Calculations on a Ga atom (bonded to 4 O; 3.67 Å from the defect) at an O vacancy (charge +2; the missing O was bonded to 3 Zn; nearest metals Zn at 1.8 Å, Zn at 1.9 Å, Ga at 3.0 Å, Ga at 3.1 Å and Ga at 3.2 Å) in amorphous Ga-Zn-O with Ga:Zn = 1:2 with LAK on r2SCAN geometries (remark: such values missed their lab check; a learned potential made the glass; includes a lasting rearrangement of the glass; the sign means little, as η is near 1) yield a ⁷¹Ga quadrupolar coupling constant C_Q of -20.0 MHz.
With r2SCAN with semicore states, we obtain for a Ga atom (bonded to 4 O at 1.81 to 1.88 Å) in amorphous In-Ga oxide (In:Ga = 1:5) (defect-free, quenched sample 4) (remark: such values missed their lab check; a learned potential made the glass) a ⁷¹Ga quadrupolar coupling constant C_Q of 24.4 MHz.
Calculations on a Ga atom (bonded to 4 O; 3.00 Å from the defect) at interstitial H (charge -1; as a hydroxyl; nearest metals Ga at 2.3 Å, Zn at 2.4 Å, Zn at 2.6 Å, Zn at 2.7 Å and Zn at 2.9 Å) in amorphous Ga-Zn-O with Ga:Zn = 1:1 with r²SCAN (remark: such values missed their lab check; a learned potential made the glass; metals trap two of the electrons) yield a ⁷¹Ga quadrupolar coupling constant C_Q of -19.0 MHz and an electric-field-gradient (EFG) asymmetry η of 0.63.
Calculations on a Ga atom (bonded to 5 O; 3.44 Å from the defect) at an O vacancy (charge 0; the missing O was bonded to 2 Ga and 1 Zn; nearest metals Ga at 1.4 Å, Ga at 1.5 Å, Zn at 2.1 Å, Zn at 3.1 Å and Ga at 3.1 Å) in amorphous Ga-Zn-O with Ga:Zn = 2:1 with LAK on r2SCAN geometries (remark: such values missed their lab check; a learned potential made the glass) yield a ⁷¹Ga quadrupolar coupling constant C_Q of 19.6 MHz.
Calculations on a Ga atom (with a share of the trapped electrons; neighbours O at 1.90, 1.91 and 1.98 Å; nearest metal Ga at 2.70 Å; 3.89 Å from the defect) at interstitial H (charge -1; as a hydroxyl; nearest metals In at 2.6 Å, In at 2.6 Å, In at 2.7 Å, In at 2.7 Å and In at 3.1 Å) in amorphous In-Ga oxide (In:Ga = 3:1) with LAK on r2SCAN geometries (remark: such values missed their lab check; a learned potential made the glass; metals trap two of the electrons, and in HSE06 such forms are almost never as stable as charge +1; includes a lasting rearrangement of the glass) yield a ⁷¹Ga quadrupolar coupling constant C_Q of -22.5 MHz and an electric-field-gradient (EFG) asymmetry η of 0.33.
Calculations on a Ga atom (with a share of the trapped electrons; neighbours O at 1.90, 1.90 and 1.96 Å; nearest metal Ga at 2.64 Å; 1.52 Å from the defect) at an O vacancy (charge 0; the missing O was bonded to 3 Ga; nearest metals Ga at 1.5 Å, Ga at 1.8 Å, Ga at 2.4 Å, Zn at 3.2 Å and Ga at 3.5 Å) in amorphous Ga-Zn-O with Ga:Zn = 5:1 with r²SCAN (remark: such values missed their lab check; a learned potential made the glass) yield a ⁷¹Ga quadrupolar coupling constant C_Q of -23.4 MHz and an electric-field-gradient (EFG) asymmetry η of 0.45.
With LAK on r2SCAN geometries, we obtain for a Ga atom (bonded to 4 O; 3.47 Å from the defect) at an O vacancy with one H 3.5 Å away (charge -1; as H on metal; the missing O was bonded to 1 In and 3 Zn; the metals nearest to the vacant site are In at 1.6 Å, In at 1.8 Å, Zn at 2.0 Å, Zn at 3.6 Å and In at 3.9 Å) in amorphous InGaZnO4 cooled from the melt at 270 K/ps (remark: such values missed their lab check; a learned potential made the glass; metals trap two of the electrons, and in HSE06 such forms are almost never as stable as charge +1; includes a lasting rearrangement of the glass) a ⁷¹Ga quadrupolar coupling constant C_Q of -10.8 MHz.
With HSE06 on r2SCAN geometries, we obtain for a Ga atom (bonded to 4 O; 2.92 Å from the defect) at an O vacancy (charge 0; the missing O was bonded to 2 Ga and 1 Zn; nearest metals Zn at 1.3 Å, Ga at 1.5 Å, Ga at 2.9 Å, Ga at 3.2 Å and Ga at 3.3 Å) in amorphous In-Ga-Zn oxide (In:Ga:Zn = 1:4:1) (remark: such values missed their lab check; a learned potential made the glass) a ⁷¹Ga quadrupolar coupling constant C_Q of -24.0 MHz.
Calculations on a Ga atom (bonded to 5 O at 1.89 to 2.04 Å) in amorphous In-Ga-O with In:Ga = 1:1 (quenched, defect-free, sample ID 7) with LAK on r2SCAN geometries (remark: such values missed their lab check; a learned potential made the glass) yield a ⁷¹Ga quadrupolar coupling constant C_Q of 11.6 MHz.
With r²SCAN, we obtain for a Ga atom (bonded to 5 O; 2.99 Å from the defect) at interstitial H (charge +1; as a hydroxyl; nearest metals Ga at 2.4 Å, Ga at 2.5 Å, In at 2.7 Å, Ga at 2.9 Å and Ga at 3.0 Å) in amorphous In-Ga-Zn oxide (In:Ga:Zn = 2:3:1) (remark: such values missed their lab check; a learned potential made the glass) a ⁷¹Ga quadrupolar coupling constant C_Q of 19.0 MHz and an electric-field-gradient (EFG) asymmetry η of 0.07.
With HSE06 on r2SCAN geometries, we obtain for a Ga atom (bonded to 4 O; 3.71 Å from the defect) at interstitial H (charge +1; as a hydroxyl; nearest metals Zn at 2.4 Å, Zn at 2.4 Å, Zn at 2.4 Å, Zn at 2.6 Å and In at 2.7 Å) in amorphous In-Ga-Zn-O (In:Ga:Zn = 1:1:4) (remark: such values missed their lab check; a learned potential made the glass; includes a lasting rearrangement of the glass) a ⁷¹Ga quadrupolar coupling constant C_Q of -13.9 MHz.
Calculations on a Ga atom (bonded to 5 O; 3.64 Å from the defect) at an O vacancy holding two H (charge 0; as two H on metals; the missing O was bonded to 1 In and 2 Zn; nearest metals Zn at 2.0 Å, In at 2.0 Å, Zn at 2.3 Å, In at 3.2 Å and Ga at 3.5 Å) in amorphous In-Ga-Zn-O (In:Ga:Zn = 3:1:2) with HSE06 on r2SCAN geometries (remark: such values missed their lab check; a learned potential made the glass) yield a ⁷¹Ga quadrupolar coupling constant C_Q of 5.6 MHz.
With LAK on r2SCAN geometries, we obtain for a Ga atom (bonded to 4 O; 3.90 Å from the defect) at an O vacancy holding one H (charge +1; as H on metal; the missing O was bonded to 4 In; nearest metals In at 2.1 Å, In at 2.2 Å, In at 2.6 Å, In at 2.6 Å and In at 3.7 Å) in amorphous In-Ga-Zn-O (In:Ga:Zn = 3:1:1) (remark: such values missed their lab check; a learned potential made the glass; the sign means little, as η is near 1) a ⁷¹Ga quadrupolar coupling constant C_Q of -24.8 MHz.
Calculations on a Ga atom (neighbours O at 1.86, 1.87 and 1.89 Å; H at 1.53 Å; nearest metal Zn at 2.86 Å; 1.53 Å from the defect) at an O vacancy holding one H (charge -1; as H on metal; the missing O was bonded to 2 Ga and 1 Zn; nearest metals Ga at 1.6 Å, Zn at 1.7 Å, Ga at 1.9 Å, Ga at 2.9 Å and Zn at 3.4 Å) in amorphous In-Ga-Zn oxide (In:Ga:Zn = 1:3:2) with LAK on r2SCAN geometries (remark: such values missed their lab check; a learned potential made the glass; it may ionize in a larger cell; metals trap two of the electrons, and in HSE06 such forms are almost never as stable as charge +1) yield a ⁷¹Ga quadrupolar coupling constant C_Q of -31.9 MHz and an electric-field-gradient (EFG) asymmetry η of 0.51.
Calculations on a Ga atom (bonded to 4 O at 1.78 to 1.96 Å) in amorphous Ga2O3 (defect-free, quenched sample 6) with r2SCAN with semicore states (remark: such values missed their lab check; a learned potential made the glass) yield a ⁷¹Ga quadrupolar coupling constant C_Q of 36.8 MHz.
Calculations on a Ga atom (bonded to 4 O; 2.94 Å from the defect) at interstitial H (charge -1; as H on metal; nearest metals Zn at 1.6 Å, Zn at 1.8 Å, Zn at 2.6 Å, Ga at 2.9 Å and Ga at 3.4 Å) in amorphous In-Ga-Zn-O (In:Ga:Zn = 1:3:6) with LAK on r2SCAN geometries (remark: such values missed their lab check; a learned potential made the glass; usually not the lowest form at this charge; includes a lasting rearrangement of the glass; the sign means little, as η is near 1) yield a ⁷¹Ga quadrupolar coupling constant C_Q of 15.2 MHz.
With LAK on r2SCAN geometries, we obtain for a Ga atom (bonded to 4 O at 1.82 to 1.89 Å) in amorphous In-Ga-O with In:Ga = 1:2 (quenched, defect-free, sample ID 7) (remark: such values missed their lab check; a learned potential made the glass) a ⁷¹Ga quadrupolar coupling constant C_Q of -14.6 MHz.
With r²SCAN, we obtain for a Ga atom (bonded to 4 O; 3.16 Å from the defect) at an O vacancy (charge 0; the missing O was bonded to 1 In, 1 Ga and 1 Zn; nearest metals Ga at 1.7 Å, Zn at 1.7 Å, In at 2.9 Å, Ga at 3.1 Å and Ga at 3.2 Å) in amorphous In-Ga-Zn-O (In:Ga:Zn = 1:2:1) (remark: such values missed their lab check; a learned potential made the glass; includes a lasting rearrangement of the glass) a ⁷¹Ga quadrupolar coupling constant C_Q of -22.8 MHz and an electric-field-gradient (EFG) asymmetry η of 0.23.
Calculations on a Ga atom (neighbours O at 1.83, 1.87 and 1.95 Å; H at 1.53 Å; nearest metal Zn at 2.78 Å; 1.53 Å from the defect) at an O vacancy with one H 3.1 Å away (charge -1; as H on metal; the missing O was bonded to 1 Ga and 2 Zn; the metals nearest to the vacant site are Zn at 1.6 Å, Ga at 1.6 Å, Zn at 2.2 Å, Zn at 2.6 Å and In at 3.3 Å) in amorphous In-Ga-Zn-O (In:Ga:Zn = 2:1:1) with r²SCAN (remark: such values missed their lab check; a learned potential made the glass; the structure isn't a minimum in HSE06; it may ionize in a larger cell; metals trap two of the electrons, and in HSE06 such forms are almost never as stable as charge +1; the sign means little, as η is near 1) yield a ⁷¹Ga quadrupolar coupling constant C_Q of 27.8 MHz and an electric-field-gradient (EFG) asymmetry η of 0.97.
Calculations on a Ga atom (bonded to 4 O at 1.83 to 1.93 Å) in amorphous In-Ga-O with In:Ga = 2:1 (quenched, defect-free, sample ID 6) with r2SCAN with semicore states (remark: such values missed their lab check; a learned potential made the glass) yield a ⁷¹Ga quadrupolar coupling constant C_Q of 29.9 MHz.
Calculations on a Ga atom (bonded to 4 O at 1.82 to 1.88 Å) in amorphous In-Ga-Zn oxide (In:Ga:Zn = 4:1:1) (defect-free, quenched sample 7) with r2SCAN with semicore states (remark: such values missed their lab check; a learned potential made the glass) yield a ⁷¹Ga quadrupolar coupling constant C_Q of 12.2 MHz.
Calculations on a Ga atom (neighbours O at 1.86, 1.94, 1.95 and 2.01 Å; H at 1.71 Å; nearest metal Zn at 2.87 Å; 1.71 Å from the defect) at an O vacancy holding one H (charge -1; as H on metal; the missing O was bonded to 2 In and 1 Ga; nearest metals Ga at 1.6 Å, In at 1.6 Å, In at 2.8 Å, Ga at 3.2 Å and Zn at 3.5 Å) in amorphous In-Ga-Zn-O (In:Ga:Zn = 2:1:2) with r²SCAN (remark: such values missed their lab check; a learned potential made the glass; it may ionize in a larger cell; metals trap two of the electrons, and in HSE06 such forms are almost never as stable as charge +1) yield a ⁷¹Ga quadrupolar coupling constant C_Q of 19.8 MHz and an electric-field-gradient (EFG) asymmetry η of 0.16.